Simulation summary

r²SCAN predicts that a Tm<sub>3</sub>Al<sub>2</sub>(101) slab in P4<sub>2</sub>/mnm, #136 (outermost layer Tm, subsurface Al) has a γ<sub>surf</sub> of 1.19 J m⁻².
DD-RSH-CAM predicts that a H interstitial defect in Rb<sub>3</sub>Tl<sub>2</sub>I<sub>5</sub> in C2/m, #12 has a charge-state transition level (+1/-1) referenced to the VBM of 2.36 eV and a charge-state transition level (+1/-1) under the CBM of 2.45 eV.
r²SCAN predicts that a Bi<sub>3</sub>IrO<sub>7</sub>(011) slab in Cmcm, #63 (outermost layer O, subsurface 2 O) has an outward relaxation of surface O atoms relative to the slab center of -0.03 angstrom.
r²SCAN with HSE06 band edges gives a Be dopant on a B site in B<sub>2</sub>AsP in P-4m2, #115 (Δμ at the growth limit of lowest defect ΔH<sub>f</sub>) a ΔH<sub>f</sub> (E<sub>F</sub> = E<sub>VBM</sub> + E<sub>g</sub>/2) of 0.85 eV.
HSE gives Sn on Zn's site next to Sn on Zn's site in wurtzite ZnO in P63mc an E<sub>bind</sub> (> 0 is attractive) for Fermi energy at the conduction band edge of 0.14 eV and an E<sub>bind</sub> (> 0 is attractive) for neutral defects of 0.14 eV.
r²SCAN gives a Ta<sub>3</sub>Pd<sub>2</sub>(001) slab in I4/mmm, #139 (outermost layer Pd, subsurface Ta) a WF of 4.43 eV.
r²SCAN predicts that a Ca<sub>2</sub>ZrSi<sub>4</sub>O<sub>12</sub>(010) slab in P2<sub>1</sub>/m, #11 (outermost layer half a layer of CaO<sub>2</sub>, subsurface Si<sub>2</sub>O, from the bulk band edges) has an IP of 7.70 eV.
HSE predicts that interstitial Fe in anatase TiO2 in I41/amd (remark: further charges may be stable) has a free-to-bound emission linewidth at 300 K (electron capture in charge state +4) of 0.75 eV.
DD-RSH-CAM gives a vacant F site in Bi(BF<sub>4</sub>)<sub>3</sub> in P6<sub>3</sub>/m, #176 (6h site at (0.02, 0.47, 0.25)) a charge-state transition level (+1/0) referenced to the VBM of 8.39 eV and a charge-state transition level (+1/0) under the CBM of 3.27 eV.
r²SCAN predicts that Sr<sub>2</sub>B<sub>2</sub>O<sub>5</sub> in P2<sub>1</sub>/c, #14 has a nearest-neighbour bond length d(B–O) of 1.35 angstrom and a nearest-neighbour bond length d(Sr–O) of 2.43 angstrom.
r²SCAN gives Pt on Si's site next to interstitial Li in diamond cubic Si in Fd-3m a charge-state transition level (+1/0) referenced to the VBM of 0.32 eV and a charge-state transition level (0/-1) referenced to the VBM of 0.67 eV.
r²SCAN gives a Ti<sub>3</sub>AuH<sub>3</sub>(100) slab in Pm-3n, #223 (outermost layer half a layer of TiH, subsurface Ti<sub>2</sub>AuH<sub>2</sub>) a γ<sub>surf</sub> of 2.08 J m⁻².
r²SCAN+rVV10 with HSE06 band edges predicts that a vanadium dopant on a Ge site in TlLaGeSe<sub>4</sub> in Pbca, #61 (Δμ at the growth limit of lowest defect ΔH<sub>f</sub>) has a ΔH<sub>f</sub> (E<sub>F</sub> = E<sub>VBM</sub> + E<sub>g</sub>/2) of 0.66 eV.
r²SCAN predicts that a RuSn<sub>2</sub>(110) slab in I4/mcm, #140 (outermost layer half a layer of Sn, subsurface Sn) has a WF of 4.40 eV.
r²SCAN+rVV10 gives RhS4 in P21/c a S–S nearest-neighbor distance of 2.02 angstrom and a nearest-neighbour bond length d(Rh–S) of 2.33 angstrom.
r²SCAN predicts that an AgZn<sub>2</sub>GaO<sub>4</sub>(101) slab in I-42m, #121 (outermost layer half a layer of Ag, subsurface O) has an azimuthally averaged tensile surface stress of 0.5 N/m.